First-principles data

[r2SCAN with HSE06 band edges] BaSi2O2N2 (Pbcn, orthorhombic), silicon vacancy, growth conditions most conducive to defect formation: formation energy at the VBM for charge state +4 = 2.33 eV, formation energy at the VBM for charge state +3 = 3.73 eV, formation energy at the VBM for charge state +1 = 5.86 eV, formation energy at the VBM for charge state 0 = 7.61 eV, formation energy at the VBM for charge state -1 = 10.50 eV, formation energy at the VBM for charge state -2 = 13.51 eV
[r2SCAN+rVV10] TbZrSb (I4/mmm), (103) surface, ending in Zr over Sb and, on the other side, ending in Sb over Tb: mean specific surface energy = 1.65 J/m2, directionally averaged mean tensile surface stress f = 1.0 N/m
[DD-RSH-CAM] Pd3P2S8 (P-3m1, trigonal), sulfur-site fluorine, Wyckoff position 2d (1/3, 2/3, 0.6): (+/0) donor level above the valence band = 2.16 eV, (+/0) donor level below the conduction band = 1.10 eV, (0/-) acceptor level above the valence band = 2.72 eV, (0/-) acceptor level below the conduction band = 0.53 eV
[HSE06] wurtzite ZnO (P63mc, hexagonal), oxygen-site fluorine paired with zinc-site gallium: E_bind (> 0 is attractive) for Fermi energy at the valence band edge = -0.90 eV, E_bind (> 0 is attractive) for Fermi energy at mid-gap = -0.90 eV, E_bind (> 0 is attractive) for Fermi energy at the conduction band edge = -0.90 eV, E_bind (> 0 is attractive) for neutral defects = -0.90 eV